Computed values

[DFT (r2SCAN)] Nb2O5 (space group #2): E_above_hull = 10 meV/atom, crystal binding energy relative to isolated atoms = 6.75 eV atom⁻¹, theoretical density = 4.60 g cm⁻³; vs experiment: Nb2O5 (phase not stated): cohesive energy = 6.85 eV per atom (atomization enthalpy at 298 K, from measured heats, thermochemical cycle), density = 4.55 g/cm³
[r²SCAN+rVV10] SnZnCsBr5 (space group #15), 119Sn Mössbauer spectrum: Sn isomer shift δ (vs. CaSnO3 or SnO2) = 4.21 mm/s, quadrupolar splitting for Sn = 0.89 mm/s, electric field gradient V_zz at Sn = -10.7 ×10²¹ V/m², η of the EFG at Sn = 0.24
[hybrid DFT (HSE06)] Ta3K2Cl9 (space group #12): computed minimum direct band gap = 1.91 eV, computed electronic band gap E_g with SOC included = 1.78 eV, computed direct band gap with SOC = 1.81 eV
[DFT (r2SCAN)] Sr2Ni5Sn4 (space group C2/m): first-neighbor distance r(Ni–Ni) = 2.41 Å, nearest-neighbour bond length d(Ni–Sn) = 2.48 Å, nearest-neighbour bond length d(Sr–Ni) = 3.21 Å
[r²SCAN shifted to the HSE06 gap] NbCs3F8 (space group #186): photon energy hν at the 1 per micron onset of direct absorption = 5.35 eV, computed absorption onset energy minus bandgap = 0.15 eV, photon energy hν at the 10 per micron onset of direct absorption = 7.60 eV, linear absorption coefficient (direct transitions, 589 nm) = 0.00 per μm, maximum theoretical PV efficiency for a 0.5-micrometer-thick absorber (direct absorption only) = 0.0 %
[DFT (r2SCAN)] MnLiRb2H6 (space group #164): magnetic moment = 0.20 Bohr magnetons per atom
[DFT (r2SCAN)] CrFe3P4 (space group Pm): elastic stiffness C11 = 360 GPa, elastic stiffness C12 = 86.5 GPa, elastic stiffness C13 = 106 GPa, elastic stiffness C22 = 240 GPa, elastic stiffness C23 = 74.8 GPa, elastic stiffness C33 = 344 GPa
[r²SCAN+U] Ba2CaNi3F12 (space group R-3m): Ca quadrupolar coupling magnitude = 4.21 MHz, highest ν_NQR(Ca) = 0.903 MHz, electric field gradient V_zz at Ni = 0.74 ×10²¹ V/m², η of the EFG at Ni = 0.29, Ni quadrupolar coupling magnitude = 2.89 MHz, highest ν_NQR(Ni) = 1.46 MHz
[DFT (r2SCAN)] Bi2Ti2O7 (space group Fd-3m): E_above_hull = 56 meV/atom, crystal binding energy relative to isolated atoms = 5.45 eV atom⁻¹, theoretical density = 7.56 g cm⁻³, formation enthalpy with spin-orbit coupling = -2.280 eV atom⁻¹
[DFT (r2SCAN)] GaIr2SrGe (space group #129): bare intraband plasma frequency ħω_p = 4.04 eV, lowest principal unscreened plasma frequency = 3.59 eV, energy of the lowest plasmon mode = 14.22 eV, quasi-static Q_LSPR (−ε_1/ε_2) at 633 nm = 0.03, solar absorptivity of the opaque material = 43 %, visible light transmittance of a 10 nm film = 26 %
[r²SCAN+U shifted to the HSE06 gap] W3RbCl9 (space group #147): long-wavelength index of refraction = 2.19, clamped-ion dielectric permittivity ε(∞) = 4.81, index of refraction n for 589 nm light = 2.46, long-wavelength birefringence = 0.056, birefringence (λ = 589 nm) = 0.317, photon energy hν at the 1 per micron onset of direct absorption = 1.55 eV
[DFT (r2SCAN)] KCdCO3F (space group #188): G-modulus = 20.6 GPa, Young's modulus of elasticity = 54.4 GPa, Poisson's coefficient ν = 0.32, theoretical density = 3.78 g cm⁻³, incompressibility K = 50.3 GPa, universal anisotropy = 0.53
[r²SCAN+rVV10 shifted to the HSE06 gap] C20H15Br2NO (space group #2): refractive index for 589 nm light polarised at an angle of 38° to the a-axis = 1.79, refractive index at 55° from [001] at a wavelength of 589 nm = 1.98, refractive index at 36° from [001] at a wavelength of 589 nm = 2.19
[DFT (r2SCAN)] V3CrB4 (space group Pmm2): incompressibility = 295 GPa
[r²SCAN+rVV10 shifted to the HSE06 gap] C5H11N13O7 (space group #2): photon energy hν at the 1 per micron onset of direct absorption = 3.54 eV, computed absorption onset energy minus bandgap = 0.01 eV, photon energy hν at the 10 per micron onset of direct absorption = 3.59 eV, linear absorption coefficient (direct transitions, 589 nm) = 0.00 per μm, maximum theoretical PV efficiency for a 0.5-micrometer-thick absorber (direct absorption only) = 1.0 %
[DFT (r2SCAN)] ThCu2Ba2S5 (space group #12): m_h* (∥ b) = 0.73 m_0, hole band mass in a direction inclined at 4° to [100] = 1.5 m_0, effective hole mass along a direction tilted 4° from the normal to the a–b plane = 5.7 m_0